With PBE+D4, we obtain for In5P4As [Imm2] (+3% uniaxial strain along [010]) a V/N of 26.7 Å3/atom.
With optB88-vdW, we obtain for Se3TeW2 [P3m1] (remark: doubtful: it includes the strain energy of another functional's geometry) a formation enthalpy of -0.36 eV/atom.
Calculations on InGaSTe [Pmn21] (+3% uniaxial strain along [100], other dimensions held) with revPBE+D3(BJ) (remark: doubtful) yield an average electron effective mass of 0.41 m0.
With r²SCAN, we obtain for Cu3ScSe3 [R-3] (+3% biaxial strain in the (0001) plane, other dimensions held) an average nearest-neighbor distance of 2.471 Å, a min. Sc–1NN distance of 2.764 Å and a longest center-to-vertex distance in the Sc coordination polyhedron of 2.791 Å.